## cubic Ir4Cu3CaO12 (Im-3), Au_Cu, substitution level 1/6
SG4 results
density of states within about 0.4 eV of the Fermi level: 0.639 states/eV per atom

## InAgCa2, (100) film, ~10 Å thick ({110} of the parent cubic lattice), outermost Ca replaced by La
DFT-r2SCAN results
remark: doubtful
density of states within about 0.2 eV of the Fermi level: 0.697 states/eV per atom

## orthorhombic GaNb3C (Cmcm)
PET-OMat-S (machine-learned potential) results
volume: 15.1 Å³ per atom

## tetragonal ordered LaPt2Ga1.5Al0.5 (P-4m2), Pt_Ga^{0} (4-fold site), 30-atom supercell, elemental reference states
DFT-r2SCAN results
formation energy: 0.53 eV

## triclinic ordered AgAl0.5Ga0.5S0.5Te1.5 (P1)
DFT-PBEsol results
hole mass (harmonic mean over directions): 0.204 m_e
shear modulus (Hill average): 18.20 GPa
Young's modulus (Hill average): 49.00 GPa
energy of mixing from Ag2Ga2STe3 and Ag2Al2STe3 in the C2 structure: 0.642 meV/atom
Poisson's ratio (Hill average): 0.346
longitudinal speed of sound in a polycrystal: 3.738 km/s

## tetragonal Au4LaBa3 (P4/mmm), La_Ba^{0} (8-fold site), 32-atom supercell, elemental reference states
DFT-PBEsol results
formation energy: -0.10 eV

## monoclinic Ni2Pd2Pt6CoMn (Pm)
DFT-PBEsol results
density: 16.23 g/cm³
mean distance to the nearest neighbour: 2.619 Å
lattice constant a: 4.634 Å
lattice constant b: 2.720 Å
lattice constant c: 13.11 Å
β of the conventional cell: 91.07 °

## orthorhombic MgCa2PAs (Cmc21)
DFT-PBEsol results
elastic Debye temperature: 378.6 K

## tetragonal Co8Ir(0 0 1) surface (I4/mmm), 7.0-Å-thick slab
DFT-PBEsol results
work function: 4.85 eV

## monoclinic Ag2Mg3Sr2 (C2/m), Al_Mg (next to 4 Ag and 2 Mg), substitution level 1/12
MS0 results
density of states within about 0.4 eV of the Fermi level: 0.531 states/eV per atom

## monoclinic YLaNa2Te4 (P2/m)
DFT-PBEsol results
shear modulus (Hill average): 17.56 GPa
Young's modulus (Hill average): 44.20 GPa
Poisson's ratio (Hill average): 0.259
longitudinal speed of sound in a polycrystal: 3.260 km/s
transverse speed of sound in a polycrystal: 1.861 km/s
elastic Debye temperature: 193.7 K

## tetragonal BiBaLi (P4/nmm)
DFT-PBEsol results
lattice constant a: 4.978 Å
lattice constant c: 7.622 Å
density: 6.211 g/cm³
mean distance to the nearest neighbour: 3.126 Å
shortest distance between two atoms: 2.966 Å

## SrIn8 (I4/mmm), neutral Sr interstitial, 27-atom cell
DFT (LDA) results
remark: doubtful: the cells may differ in a second way, such as a distortion that only some of them made, so their differences needn't come from the stated change
density of states within about 0.4 eV of the Fermi level: 0.442 states/eV per atom

## tetragonal Ag2ScSr (P4/mmm), Mg_Ag, substitution level 1/16
r2SCAN+SOC results
density of states within about 0.4 eV of the Fermi level: 0.777 states/eV per atom

## Pd3In (Pm-3m), Sc substituting for Pd, 1 in 24
MACE-MPA-0 (machine-learned potential) results
substitution energy: -2.11 eV

## tetragonal NiRuHfSi2(1 0 0) surface (I-4m2), 5.7-Å-thick slab
DFT-PBEsol results
work function: 4.61 eV